First-principles data

Compound & Space group & Method & Magnetization M [μB per atom] \\
\hline
orthorhombic Ni3Sb & - & PBEsol & 0.00 \\
Sc6TeO12 & No. 148 & r²SCAN & 0.00 \\
Li2Pd3 & No. 194 & r²SCAN & 0.00 \\
BiInO2 & No. 63 & r2SCAN+rVV10 & 0.00 \\